Calculations on dissociative electron attachment to gas-phase COCl₂ giving ClCO⁻ (a weakly bound complex of fragments) + Cl with CCSD(T)//ωB97X-D3(BJ) (remark: not checked against measurements) yield a thermochemical threshold energy at 0 K of -0.24 eV. With r²SCAN ΔSCF on r²SCAN+rVV10 geometries, we obtain for a surface Al atom (bonded to 3 O, and to N of the adsorbate; 0.4 Å above the adsorbate-free surface's top heavy atom) beside intact adsorbed SiH2(NEt2)2 on bare α-Al2O3(0001) (coverage 0.73 per nm²) (remark: its lab check passed, but had no case like this; partly dissociated, with a bond stretched by over 18%; its calibration, in a metal, may not carry over) a core-level Al 2p3/2 binding energy (from the vacuum level of the adsorbate-free surface, calibrated to one measured line) of 78.34 eV. Calculations on the reaction SiH₂FCl(g) + e⁻ → SiH₂Cl(g) + F⁻(g) with B2GP-PLYP-D3(BJ)//ωB97X-D3(BJ) (remark: not checked against measurements) yield a thermochemical threshold energy at 0 K of 3.19 eV. Calculations on an O atom (neighbours Ga at 1.81 Å (which has 3 O), Ga at 1.90 Å (4 O), Zn at 2.09 Å (4 O); 2.7 Å from the defect) at an O vacancy (charge +2; the missing O was bonded to 2 Ga and 1 Zn; nearest metals Ga at 2.3 Å, Zn at 2.7 Å, Ga at 3.2 Å, Ga at 3.4 Å and Zn at 3.5 Å) in amorphous In-Ga-Zn oxide (In:Ga:Zn = 1:3:2) with r²SCAN with a full core hole (remark: such values missed their lab check; a learned potential made the glass) yield a shift of the onset of the O K-edge absorption (relative to the same atom without the defect) of -1.27 eV and a shift of the centroid of the O K-edge absorption (relative to the same atom without the defect) of -0.18 eV. With r²SCAN+rVV10//rev-vdW-DF2, we obtain for the reaction Pt(MeCp)(CH3)3* → Pt(MeCp)(CH2)(CH3)2* + H* on Pt(111) (remark: this method puts whole depositions too far uphill) a reaction energy (each species adsorbed separately) of -1.83 eV. With r²SCAN-D4//ωB97X-D3(BJ), we obtain for the gas-phase dissociative electron attachment e⁻ + MoCl4(OMe) → MoCl4⁻ + OCH3 (remark: not checked against measurements) a thermochemical threshold energy at 0 K of -0.23 eV. With detailed balance with unit sticking on optB88-vdW//rev-vdW-DF2, we obtain for HCN(ads) on Al₃Ta(110) with Al termination (remark: the same calculation in rev-vdW-DF2 missed its lab check on binding energies) a log10 of the desorption rate constant in s⁻¹ (200 °C) of 3.5, a log10 of the desorption rate constant in s⁻¹ (300 °C) of 5.9 and a log10 of the desorption rate constant in s⁻¹ (400 °C) of 7.6. Calculations on the Ge–Ge bond-breaking reaction of F⁻ with GeH(GeH₃)(SiH₃)-GeH₃, a cluster model for SiGe, in water (3 further explicit waters, etchant at 1 mol/L, direct path with no adduct) with r²SCAN-D4/SMD//B3LYP-D4 (remark: this method missed its lab check; ωB97M-V's barriers for Ge and SiGe are far above those from measured etch rates) yield a Gibbs energy barrier at 25 °C (largest rise from the reactants or any minimum reached first) of 153.7 kJ/mol and a log10 of the Eyring rate per bond in s⁻¹ (25 °C, 1 mol/L of etchant) of -14.1. Calculations on a single Rh adatom at an In-substituted B-type step of Rh(111), with every second edge atom replaced by In with transition-state theory on PBEsol (remark: the same calculation in r2SCAN+rVV10 missed its lab check on barriers; the adatom is metastable, as it's lower once it enters or rearranges the surface; the added element's arrangement is assumed) yield a rate per path of descending the step by a hop (25 °C) of 3e-06 s⁻¹, a rate per path of descending the step by a hop (100 °C) of 0.011 s⁻¹, a rate per path of descending the step by a hop (250 °C) of 130 s⁻¹ and a rate per path of descending the step by a hop (400 °C) of 24000 s⁻¹. With harmonic transition-state theory on r²SCAN+rVV10//rev-vdW-DF2, we obtain for CoCl* → Co* + Cl* on CoSi(100) (Co/Si termination) (remark: the same calculation in rev-vdW-DF2 missed its lab check on barriers; the energy of spin polarization is rev-vdW-DF2's; the slab's lower magnetic state isn't used) a log10 of the forward rate constant in s⁻¹ (200 °C) of 3.1, a log10 of the forward rate constant in s⁻¹ (300 °C) of 4.8, a log10 of the forward rate constant in s⁻¹ (400 °C) of 5.9 and a log10 of the backward rate constant in s⁻¹ (300 °C, per site at unit coverages) of 12.5. With PBEsol, we obtain for the fcc Cu(111) / 4 atomic planes of W2N (fcc metal with ordered N in half of its octahedral holes)(001) / fcc Cu(111) junction (listed from the bottom up, matched at 10:3:10 surface cells, strained by up to 1.4%, each crystal's close-packed rows turned from the last one's by 14° then 14°, the two leads twinned) (remark: the same calculation in r2SCAN missed its lab check; an idealized interface) a work of adhesion (between the W2N and the upper Cu) of 2.92 J/m². Calculations on the gas-phase reaction ScCp2(NiPr2) → ScCp2 + NiPr2 with CCSD(T)//PBE0-D3(BJ) (remark: not checked against measurements) yield a bond dissociation enthalpy at 298 K of 320.6 kJ/mol. Calculations on an O atom (bonded to 2 In and 2 Zn; 2.70 Å from the defect) at an O vacancy (charge 0; the missing O was bonded to 3 In; nearest metals In at 1.8 Å, In at 1.9 Å, In at 2.5 Å, In at 3.2 Å and Zn at 3.5 Å) in amorphous In-Ga-Zn oxide (In:Ga:Zn = 2:1:2) with LAK on r²SCAN geometries (remark: such values missed their lab check; a learned potential made the glass) yield a quadrupole coupling C_Q of ¹⁷O of -1.59 MHz. With r²SCAN+rVV10//rev-vdW-DF2, we obtain for SiI₃OCH₃(ads) on TaSi₂(101̄2) with Si termination (remark: the same calculation in rev-vdW-DF2 missed its lab check on binding energies) a harmonic free energy of adsorption at 10 Pa (200 °C) of 0.72 eV, a harmonic free energy of adsorption at 10 Pa (300 °C) of 1.01 eV and a harmonic free energy of adsorption at 10 Pa (400 °C) of 1.29 eV. Calculations on CNH(ads) → CN(ads) + H(ads) on CoSi₂(110) with mixed Co/Si termination with rev-vdW-DF2 (remark: this method missed its lab check) yield an activation barrier from the adsorbed reactant of 0.78 eV. With r²SCAN+rVV10, we obtain for a C atom (in C2H6GaO; bonded to 2 H, C and Ga) of the adsorbed product of the step O-GaEt2* + H2O → O-GaEt(OH)* + C2H6 (earlier: GaEt3 binds at O-H and loses Et as C2H6) on hydroxylated wurtzite ZnO(0001) surface with 5.6 OH per nm² in bridge sites (coverage 0.92 per nm²) (remark: the slab has an unscreened polarization field; the product may have lower forms) a bond length C-H of 1.09 Å, a bond length C-C of 1.53 Å, a bond length C-Ga of 1.96 Å and a height above the adsorbate-free surface's top heavy atom of 3.2 Å. Calculations on the elementary step SiN(C(CH₃)(NCH₃))(CH₃)* → Si* + Me-amd* over Ru(101̄5) (Me-amd: N,N'-dimethylacetamidinate) with rev-vdW-DF2 yield a N-Si distance in the transition state (breaking bond) of 2.42 Å, a magnitude of the transition state's imaginary frequency (rigid slab) of 124 cm-1, a net Bader charge on the adsorbate in the transition state of 0.13 e and a zero-point correction to the forward barrier of -0.05 eV. With r²SCAN+rVV10, we obtain for polar o-HfO₂ with 6.25% of the cations replaced by Gd and 1.56% of the O sites left vacant as compensation ((001) film at -3% biaxial strain, one quasi-random Hf30Gd2O63 cell, single domain, axis 1 the long one and 3 along the polarization as counted from fluorite) (remark: not checked against measurements) a piezoelectric constant e31 of -0.58 C/m², a piezoelectric constant e32 of -1.71 C/m², a piezoelectric constant e15 of 0.07 C/m² and a piezoelectric constant e24 of 0.81 C/m². With r²SCAN+rVV10 on rescaled r²SCAN geometries, we obtain for the neutral carbon vacancy in ZrC (Fm3̄m, No. 225) (removed C referred to the pure element) (remark: not checked against measurements) a formation energy of 1.21 eV. Calculations on MoN(ads) on Mo(111) with rev-vdW-DF2 yield a net Bader charge on the adsorbate of -0.84 e, a work function change on adsorption (one adsorbate per 1.2 nm²) of 0.10 eV and a highest harmonic wavenumber of the adsorbate of 589 cm-1. Calculations on a polar Pca2_1 HfO₂(001) slab between the (111) faces of two rhodium electrodes shorted together (8 cation planes thick, fcc Rh strained to fit the film, abrupt single-domain model, polarization counted from cubic fluorite, at the interface that the polarization points toward) with r²SCAN+rVV10 (remark: not checked against measurements; the electrode is strained by up to 5.8%) yield an areal density of contacts from the film's O to the electrode's Rh of 7.6 per nm², a shortest length of contacts from the film's O to the electrode's Rh of 2.15 Å, a mean length of contacts from the film's O to the electrode's Rh of 2.19 Å, an areal density of contacts from the film's Hf to the electrode's Rh of 34.4 per nm², a shortest length of contacts from the film's Hf to the electrode's Rh of 2.64 Å and a mean length of contacts from the film's Hf to the electrode's Rh of 3.18 Å. With HSE06 ΔSCF, we obtain for an O atom (bonded to 2 Hf at 1.97 to 2.64 Å and 1 Zr at 2.03 Å; 2.7 Å from the defect's centre; 3.1 Å into the orthorhombic Hf0.5Zr0.5O2 from the interface) at an O vacancy (charge 0; 5.7 Å into the orthorhombic Hf0.5Zr0.5O2 from the interface) in a stack of orthorhombic Hf0.5Zr0.5O2(100) on amorphous SiO2 (remark: atoms' shifts narrowly missed their lab check; one small model of the interface; the alloy is an ordered stand-in) a core-level O 1s binding-energy shift (relative to the same atom without the defect) of -0.07 eV. With ωB97M-V//ωB97X-D3(BJ), we obtain for the gas-phase dissociation InH2(NEtMe)⁺ → InH2⁺ + NEtMe (remark: not checked against measurements) a dissociation energy at 0 K of 2.04 eV. Calculations on antipolar orthorhombic (Pbca) HfO2 with Al on 12.5% of the cation sites and compensating vacancies on 3.12% of the O sites, with the dopants filling adjacent cation planes in turn, normal to the polar phase's b axis (stress-free, Hf28Al4O62 cell) with PBEsol (remark: not checked against measurements) yield a shortest edge of the pseudocubic cell of 4.940 Å, a middle edge of the pseudocubic cell of 5.015 Å and a longest edge of the pseudocubic cell of 5.184 Å. With rev-vdW-DF2, we obtain for Cl₂ on an otherwise clean Co(0001) surface (coverage 1.19 per nm², reacted: split into 2 × Cl (on Co), 1 Cl-Cl bond opened) a shortest bond from adsorbate Cl to surface Co of 2.32 Å. Calculations on Y-substituted Pbca ZrO₂ (antipolar orthorhombic), Y/(all cations) = 6.25%, compensating O vacancy site fraction = 1.56% (clamped to the polar phase's (001) plane at -1% biaxial strain, in its own lowest orientation, one quasi-random Zr30Y2O63 cell) with HSE06 on r²SCAN+rVV10 geometries (remark: not checked against measurements) yield a computed band gap (counting any defect levels) of 4.92 eV. With r²SCAN+rVV10, we obtain for Er-substituted wurtzite AlN (50% cation-site substitution) (stress-free, one quasi-random Al24Er24N48 cell, lowest unconstrained path found for polarization reversal in 48 formula units) (remark: not checked against measurements) a switching barrier of 41.5 meV per formula unit. With HSE06-D3//r²SCAN+rVV10, we obtain for atomic H adsorbed on bare hexagonal La2O3(0001) (coverage 0.83 per nm²) (remark: not checked against measurements) an adsorption energy (negative if bound) of -0.84 eV and an adsorption energy (against half a free H2 molecule) of 1.42 eV. Calculations on an O atom (bonded to 1 In and 2 Ga; 3.59 Å from the defect) at interstitial H (charge -1; as a hydroxyl; nearest metals Ga at 2.3 Å, Zn at 2.6 Å, Ga at 2.7 Å, Ga at 3.0 Å and In at 3.6 Å) in InGaZnO₄ in a low-density amorphous state at 5.24 g/cm³ with LAK on r²SCAN geometries (remark: such values missed their lab check; a learned potential made the glass; metals trap two of the electrons, and in HSE06 such forms are almost never as stable as charge +1) yield a quadrupole coupling C_Q of ¹⁷O of 4.59 MHz. Calculations on gaseous W(CO)4 with ωB97M-V//PBE0-D3(BJ) yield a ground-state spin multiplicity of 1. Calculations on the reaction Ta(NMe2)5 → Ta(NMe2)4* + NMe2* (Ta(NMe2)5 = pentakis(dimethylamido)tantalum) on clean TiN (100) facet (1.16 nm² cell, gas at 10 Pa) with transition-state theory on r²SCAN+rVV10 (remark: this method missed its lab check on sticking probabilities; crowded by its periodic images; the product can fall back, so it assumes a further step that takes 1 s) yield a log10 of the net rate per site in s⁻¹, ignoring competing reactions (150 °C) of -0.7, a log10 of the net rate per site in s⁻¹, ignoring competing reactions (250 °C) of -1.8, a log10 of the net rate per site in s⁻¹, ignoring competing reactions (350 °C) of -4.4 and a log10 of the net rate per site in s⁻¹, ignoring competing reactions (450 °C) of -6.3. Calculations on a germanium-on-silicon substitution next to an oxygen-on-nitrogen substitution in beta-Si₃N₄ (charge +1, on the N site with 3 Si at 1.73 Å, atom: Ge with 3 N at 1.79 Å and 1 O at 1.93 Å, part of the defect) with PBEsol ΔSCF on r²SCAN geometries (remark: such values missed their lab check) yield a core-level Ge 2p binding-energy shift (relative to Ge on Si's site at charge 0) of 1.20 eV.